First-principles data

According to SCAN, SrMg2ScAu4 in R-3m, No. 166 has a density of states within about 0.4 eV of the Fermi level of 0.511 states/eV per atom. At the HSE06 level, a neutral S-site vacancy (VS) (site 3 of 5) in CdHg3ZnS5 in Cm, No. 8 (30-atom supercell) shows a computed widest gap near the Fermi level of 1.457 eV and a computed gap between filled and empty levels of 1.457 eV. At the r²SCAN level, Cu replacing Rh (CuRh) in HfRh2Zn in Fm-3m, No. 225 (1 out of 16) shows a density of states within about 0.4 eV of the Fermi level of 0.350 states/eV per atom. According to mBEEF, a (1 0 0)-oriented surface of Ba5Mg in C2/m, No. 12 (film 13.6 angstroms in thickness) has a density of states within about 0.2 eV of the Fermi level of 1.530 states/eV per atom. According to r²SCAN, cesium strontium chloride in P4/mbm, No. 127 has a formation energy of -2.6 eV per atom. At the HSE03 level, Ge replacing Si (GeSi) in Ta5B2Si in Fmmm, No. 69 (1 out of 4) shows a density of states within about 0.4 eV of the Fermi level of 0.267 states/eV per atom. According to HSE06, Ga2GeO5 in Cmcm, No. 63 has a computed band gap of 4.5 eV. At the GGA-PBEsol level, Ba2Sn3O8 in C2/m, No. 12 shows a formation energy of -2.2 eV per atom. According to HSE06, a neutral Mg-site vacancy (VMg) in ordered Mg0.5Cd0.5O in I-42d, No. 122 (32-atom cell, μ_i = μ_i(pure element)) has a formation energy of 9.2 eV. At the MACE-MPA-0 (machine-learned potential) level, Pd5AgZn4 in P4/mmm (remark: without LO-TO splitting) shows a highest zone-center phonon of 181 cm⁻¹. According to PET-MAD-S 1.6 (machine-learned potential), a neutral Pt-site vacancy (VPt) (12-fold site) in Pt5SnP in P4/mmm, No. 123 (28-atom cell, μ_i = μ_i(pure element)) has a formation energy of 0.5 eV. According to PET-OMat-S (machine-learned potential), ordered Ta0.75Nb0.25Cr2 in P-4m2, No. 115 has a transverse speed of sound in a polycrystal of 2.600 km/s and an elastic Debye temperature of 362.8 K. According to MACE-MPA-0 (machine-learned potential), Nb2Te3 in C2/m, No. 12 has a volume of 25 Å³ per atom. At the vdW-DF-C09 level, a neutral Zn vacancy (site 5 of 5) in CdZn7Se2Te6 in Pmm2 (32-atom cell, from the pure elements) (remark: doubtful: it includes the strain energy of another functional's geometry) shows a formation energy of 2.1 eV. At the PET-OMAD-S (machine-learned potential) level, a neutral N-site vacancy (VN) (site 4 of 7) in Sc4In2AlN7 in Imm2, No. 44 (28-atom cell, μ_i = μ_i(pure element)) shows a formation energy of 2.6 eV. At the vdW-DF-cx level, a neutral Rh-on-Sc antisite defect (RhSc) (next to 4 Al, 4 Rh and 6 Sc) in Sc3Rh2Al in P4/mmm, No. 123 (24-atom supercell) shows a density of states within about 0.4 eV of the Fermi level of 0.572 states/eV per atom.